Calculated properties

r2SCAN on HSE06 geometries predicts that a W-on-Si substitution in 4H-SiC (P6₃mc) (4H polytype, charge -1, spin 3/2, on the hexagonal site of Si, about C3v symmetry, nucleus: Si with 4 C at 1.85 to 1.90 Å, 3.05 Å from the atom with the most spin, mean of 3 alike) has a spin density integrated over the atom's Voronoi cell of 0.082 electrons.
PBEsol on HSE06 geometries gives Ta on Si's site in diamond cubic Si (Fd-3m) (charge -1, spin 1, about Td symmetry, nucleus: Si with 4 Si at 2.34 to 2.36 Å, 3.89 Å from the atom with the most spin, mean of 12 alike) a spin density integrated over the atom's Voronoi cell of 0.019 electrons.
r2SCAN on HSE06 geometries gives a Zn-on-Si substitution in beta-Si₃N₄ (P6₃/m) (charge -1, spin 1/2, about Cs symmetry, nucleus: Si with 4 N at 1.65 to 1.77 Å, 3.5 Å from the atom with the most spin, mean of 2 alike) a spin density integrated over the atom's Voronoi cell of 0.001 electrons.
PBEsol on HSE06 geometries gives Y on Si's site in alpha-quartz SiO2 (P3221) (charge 0, spin 1/2, about C1 symmetry, nucleus: Si with 4 O at 1.60 to 1.67 Å, 1.67 Å from the atom with the most spin) a spin density integrated over the atom's Voronoi cell of -0.004 electrons.
DFT-HSE06 predicts that a N–F defect pair (N_O–F_O) in monoclinic HfO₂ (P2₁/c) (charge +1, spin 1/2, on the O site with 3 Hf at a mean 2.08 Å and the O site with 3 Hf at a mean 2.08 Å, about C1 symmetry, nucleus: Hf with 6 O at 2.04 to 2.23 Å and 1 N at 2.12 Å, 2.12 Å from the atom with the most spin) (remark: this charge is never the stable one) has a spin density integrated over the atom's Voronoi cell of -0.003 electrons, an integrated s spin density inside the atomic PAW sphere of -0.001 electrons and a d contribution to the site's PAW-sphere spin magnetisation of -0.006 electrons.
r2SCAN on HSE06 geometries predicts that a Zn–Zn defect pair (Zn_Ga–Zn_Ga) in ZnGaInO₄ (P2/m) (Ga and Zn ordered in rows, charge +1, spin 3/2, about Cs symmetry, nucleus: O with 2 Ga at 1.91 to 2.15 Å and 2 Zn at 1.98 to 2.01 Å, 4.32 Å from the atom with the most spin, mean of 2 alike) has a spin density integrated over the atom's Voronoi cell of 0.062 electrons.